DFT results

We ran RPBE on Y on Ni's site at the 1/2⟨110⟩ edge dislocation in Ni (Fm-3m) (Burgers vector 1/2⟨110⟩, line along ⟨112⟩, glide plane (111), one defect per 8.7 Å of line) and found that its distance from Y to its nearest atom (in the bulk) is 2.64 Å, its Löwdin charge of Y (in the bulk) is -0.54 e and its Hirshfeld moment of Y (in the bulk) is 0.13 μB.

When yttrium replacing copper at the 60-degree (1/2)⟨110⟩ dislocation in cubic Cu (#225) (Burgers vector 1/2⟨110⟩, line along ⟨110⟩, glide plane (111), one defect per 7.6 Å of line) is calculated with PBEsol, the distance from Y to its nearest atom (at the core) is 2.61 Å, the Löwdin charge of Y (at the core) is -0.71 e, the distance of its best site from the core's centre is 3.4 Å and the excess Voronoi volume of its best site in the clean core is 5.9 %.